DFT results

When TiO2-HfO2 glass (molar ratio 77:23) is calculated with r2SCAN+rVV10 (remark: a learned potential made the glass), the harmonic heat capacity (500 K) is 0.598 J/(g K) and the harmonic heat capacity (600 K) is 0.621 J/(g K). When As30Te26Se20S24 glass (at.%) is calculated with r2SCAN+rVV10 (remark: a learned potential made the glass), the harmonic heat capacity (500 K) is 0.308 J/(g K) and the harmonic heat capacity (600 K) is 0.310 J/(g K). We ran r2SCAN+rVV10 on amorphous Si70N30 at 2.268 g/cm³ (remark: a learned potential made the glass) and found that its harmonic heat capacity (100 K) is 0.248 J/(g K), its harmonic heat capacity (150 K) is 0.416 J/(g K), its harmonic heat capacity (200 K) is 0.549 J/(g K), its harmonic heat capacity (250 K) is 0.651 J/(g K), its harmonic heat capacity (300 K) is 0.729 J/(g K) and its harmonic heat capacity (400 K) is 0.833 J/(g K). We ran r2SCAN+rVV10 on SnO2–SiO2–In2O3 glass (68.4 mol% SnO2, 26.3 mol% SiO2, 5.3 mol% In2O3) (remark: a learned potential made the glass) and found that its harmonic heat capacity (100 K) is 0.170 J/(g K), its harmonic heat capacity (150 K) is 0.254 J/(g K), its harmonic heat capacity (200 K) is 0.322 J/(g K), its harmonic heat capacity (250 K) is 0.374 J/(g K), its harmonic heat capacity (300 K) is 0.414 J/(g K) and its harmonic heat capacity (400 K) is 0.469 J/(g K). We ran r2SCAN on glassy Fe67Ta6B27 (at.%) (remark: a learned potential made the glass) and found that its harmonic heat capacity (100 K) is 0.200 J/(g K), its harmonic heat capacity (150 K) is 0.289 J/(g K), its harmonic heat capacity (200 K) is 0.345 J/(g K), its harmonic heat capacity (250 K) is 0.381 J/(g K), its harmonic heat capacity (300 K) is 0.406 J/(g K) and its harmonic heat capacity (400 K) is 0.435 J/(g K). When amorphous Al oxynitride with 40% N is calculated with r2SCAN+rVV10 (remark: a learned potential made the glass), the harmonic heat capacity (100 K) is 0.200 J/(g K), the harmonic heat capacity (150 K) is 0.372 J/(g K), the harmonic heat capacity (200 K) is 0.531 J/(g K), the harmonic heat capacity (250 K) is 0.665 J/(g K), the harmonic heat capacity (300 K) is 0.771 J/(g K) and the harmonic heat capacity (400 K) is 0.918 J/(g K). When Al0.6Si0.4O1.02N0.46 glass is calculated with r2SCAN+rVV10 (remark: a learned potential made the glass), the harmonic heat capacity (500 K) is 0.991 J/(g K) and the harmonic heat capacity (600 K) is 1.05 J/(g K). We ran r2SCAN+rVV10 on SiO0.49N glass (remark: a learned potential made the glass) and found that its harmonic heat capacity (100 K) is 0.180 J/(g K), its harmonic heat capacity (150 K) is 0.331 J/(g K), its harmonic heat capacity (200 K) is 0.470 J/(g K), its harmonic heat capacity (250 K) is 0.592 J/(g K), its harmonic heat capacity (300 K) is 0.695 J/(g K) and its harmonic heat capacity (400 K) is 0.853 J/(g K). We ran r2SCAN+rVV10 on Ge20As19Se37S24 glass (at.%) (remark: a learned potential made the glass) and found that its harmonic heat capacity (100 K) is 0.234 J/(g K), its harmonic heat capacity (150 K) is 0.291 J/(g K), its harmonic heat capacity (200 K) is 0.322 J/(g K), its harmonic heat capacity (250 K) is 0.340 J/(g K), its harmonic heat capacity (300 K) is 0.351 J/(g K) and its harmonic heat capacity (400 K) is 0.363 J/(g K). We ran r2SCAN+rVV10 on ZnO–GeO2–In2O3 glass (62.2 mol% ZnO, 26.7 mol% GeO2, 11.1 mol% In2O3) (remark: a learned potential made the glass) and found that its harmonic heat capacity (100 K) is 0.213 J/(g K), its harmonic heat capacity (150 K) is 0.303 J/(g K), its harmonic heat capacity (200 K) is 0.371 J/(g K), its harmonic heat capacity (250 K) is 0.421 J/(g K), its harmonic heat capacity (300 K) is 0.458 J/(g K) and its harmonic heat capacity (400 K) is 0.506 J/(g K). We ran r2SCAN+rVV10 on SiO2–B2O3 glass (93.6 mol% SiO2, 6.4 mol% B2O3) (remark: a learned potential made the glass; the cells have voids) and found that its harmonic heat capacity (500 K) is 0.989 J/(g K) and its harmonic heat capacity (600 K) is 1.06 J/(g K). When La2O3–Ta2O5–HfO2 glass (80.2 mol% La2O3, 8.5 mol% Ta2O5, 11.3 mol% HfO2) is calculated with r2SCAN+rVV10 (remark: a learned potential made the glass), the harmonic heat capacity (500 K) is 0.357 J/(g K) and the harmonic heat capacity (600 K) is 0.364 J/(g K).